## Al4InGaN2As4 (space group Cm, No. 8)
DFT (PBEsol) results
cell volume per atom: 19.0 A^3/atom

## IrPtGe (space group F-43m, No. 216), Pd_Pt, 1 of 8 replaced
rVV10 results
mean density of states in a window of roughly ±0.4 eV centred on E_F: 0.347 states/eV per atom

## La2YLuO4Te2 (space group Amm2, No. 38)
DFT (r2SCAN) results
S-wave velocity of the polycrystalline material: 2.032 km s⁻¹
Debye temperature Θ_D from the average sound velocity: 248.0 K

## ordered AlAs0.5Sb0.5 (space group R-3m, No. 166)
hybrid DFT (HSE06) results
mean density of states in a window of roughly ±0.4 eV centred on E_F: 0.295 states/eV per atom